According to AMSET (r²SCAN's bands fitted to HSE06's, with spin-orbit coupling), WZ aluminum arsenide (temperature: 300, bands: hse06, carriers: holes, doping: 19) has a p-type carrier mobility at 300 K computed with AMSET of 176 cm2/V·s, an AMSET-calculated p-type mobility at 300 K along the axis with the second-highest mobility of 217 cm2/V·s, a relative contribution of polar optical phonons to hole scattering in the pure crystal at 300 K of 89 %, a hole POP scattering rate at 300 K (undoped crystal) of 14.0 per ps, a hole mobility at p = 10¹⁹ cm⁻³ and 300 K (AMSET) of 73 cm2/V·s and an AMSET electrical conductivity at 300 K for a hole concentration of 10¹⁹ cm⁻³ of 116 S/cm. Measurements on AlAs (zincblende, F-43m) find a hole mobility of 105 cm²/(V s).

At the DFT-r2SCAN level, Mn5Fe3Si16 (Cm) shows a ΔE_f of -0.24 eV/atom.